DFT results

* hydrogen-passivated Si(111) surface with one H per outermost Si atom, surface Si atom (bonded to 3 Si, and to S of the adsorbate; 0.6 Å below the adsorbate-free surface's top heavy atom) beside adsorbed atomic S, adsorbed at a surface density of 0.87 × 10¹⁴ per cm²: r2SCAN ΔSCF on r2SCAN+rVV10 geometries (remark: its lab check passed, but had no case like this; at best metastable, as a reacted form is lower; a bond of the surface opens) Si 2p3/2 core-level binding energy (CLBE, from the surface's pre-adsorption vacuum level, aligned to one measured peak) 104.46 eV, Si 2p3/2 BE shift from the substrate signal 0.47 eV, Si 2p3/2 XPS shift due to initial-state effects, measured from the substrate's own peak 0.37 eV, ΔBE_final(Si 2p3/2) vs. substrate peak 0.10 eV
* bare β-Si3N4 (0001) surface, Si atom (in F3Si; bonded to 3 F, and to N of the surface) of reacted SiF4 (split into F3Si (on N and Si) and F (on Si)), adsorbed at a surface density of 0.67 × 10¹⁴ per cm²: r2SCAN ΔSCF on r2SCAN+rVV10 geometries (remark: its lab check passed, but had no case like this; the surface is metastable, as it has a lower form; other products may be lower) Si 2p3/2 core-level binding energy (CLBE, from the surface's pre-adsorption vacuum level, aligned to one measured peak) 110.38 eV, Si 2p3/2 BE shift from the substrate signal 3.57 eV, Si 2p3/2 XPS shift due to initial-state effects, measured from the substrate's own peak 2.48 eV, ΔBE_final(Si 2p3/2) vs. substrate peak 1.09 eV